According to HSE06, Au substituting for Ag (13-fold site) in Ag4CuIn in P4/mmm (1 in 16) has an average DOS within approximately ±0.4 eV of the Fermi level of 0.256 states/eV per atom.
At the HSE06 level, neutral interstitial Cu (Cuᵢ) in Ba₂Sr₂Cu in P4/mmm, tetragonal (30-atom simulation cell) shows an average DOS within approximately ±0.4 eV of the Fermi level of 0.870 states/eV per atom.
According to HSE06+D3(BJ), a Gd-on-Ta substitution (GdTa) (14-fold site) in Ta₂Se in P4/nmm, tetragonal (substituted fraction x = 1/16) has an average DOS within approximately ±0.4 eV of the Fermi level of 0.361 states/eV per atom and a spin polarisation near the Fermi level of -0.82 %.
At the PBEsol level, a neutral Zn-on-Mg antisite defect (ZnMg) (4-fold site) in Mg₅Zn₄Al₄ in P1̄, triclinic (26-atom simulation cell) shows an average DOS within approximately ±0.4 eV of the Fermi level of 0.389 states/eV per atom.
According to LDA, a neutral Sc vacancy (VSc) in Sc₃O in P6₃/mcm, hexagonal (24-atom simulation cell) has an average DOS within approximately ±0.4 eV of the Fermi level of 1.159 states/eV per atom.
According to r2SCAN, Mn4AlGa3Ge4 in I4mm has an average DOS within approximately ±0.4 eV of the Fermi level of 0.412 states/eV per atom, a spin polarisation near the Fermi level of 23.19 %, a largest single-site spin moment (m_max) of 2.758 μB, an E_mix (ref. MnGaGe and MnAlGe, both P4/nmm) of 8.609 meV/atom, a polycrystalline Poisson's ratio ν (Hill average) of 0.056 and a polycrystalline longitudinal elastic wave velocity v_l of 4.330 km/s.
According to HSE06, a neutral In vacancy (VIn) (site 2 of 3) in BaAg₆In₆ in C2/m, monoclinic (26-atom simulation cell) has an average DOS within approximately ±0.4 eV of the Fermi level of 0.325 states/eV per atom.
At the HSE06 level, Ta₃Si₂ in P4/mbm, tetragonal shows an average DOS within approximately ±0.4 eV of the Fermi level of 0.422 states/eV per atom.
At the HSE06 level, a neutral Cu vacancy in Y3Cu2Ga9 in C2/m (28-atom cell) shows an average DOS within approximately ±0.4 eV of the Fermi level of 0.294 states/eV per atom.
At the v2-sregTM level, Mg₅Rh₆P in C2/m, monoclinic shows an average DOS within approximately ±0.4 eV of the Fermi level of 0.355 states/eV per atom.
According to HSEsol, a N-on-B substitution (NB) in Mg₂Sc₂Ir₄B in I4/mmm, tetragonal (substituted fraction x = 1/4) has an average DOS within approximately ±0.4 eV of the Fermi level of 0.172 states/eV per atom.
At the v2-sregTM level, Ca₂RhNiGe₂ in P4̄m2, tetragonal shows an average DOS within approximately ±0.4 eV of the Fermi level of 0.770 states/eV per atom.
At the PBEsol level, Ca₃Mg₃Ni₄O₁₂ in Cmmm, orthorhombic shows an average DOS within approximately ±0.4 eV of the Fermi level of 0.378 states/eV per atom, a spin polarisation near the Fermi level of 9.47 % and a largest single-site spin moment (m_max) of 0.647 μB.
According to r2SCAN, HfZr₂TiN₄ in P4mm, tetragonal has an average DOS within approximately ±0.4 eV of the Fermi level of 0.367 states/eV per atom.
At the HISS level, a Ga-on-In substitution (GaIn) in Lu₂Ni₂In in P4/mbm, tetragonal (substituted fraction x = 1/6) shows an average DOS within approximately ±0.4 eV of the Fermi level of 0.393 states/eV per atom.
At the r2SCAN level, ScFeIn₅ in Pmmm, orthorhombic shows an average DOS within approximately ±0.4 eV of the Fermi level of 0.392 states/eV per atom and a largest single-site spin moment (m_max) of 2.544 μB.